Computed values

We ran GGA-PBEsol on SbGaO3 (space group Pcca, No. 54) and found that its max. Γ phonon freq. (computed cell) is 757.4 cm⁻¹.

When MgCdZnSe3 (space group Cm, No. 8) is calculated with GGA-PBEsol, the max. Γ phonon freq. (computed cell) is 304.8 cm⁻¹.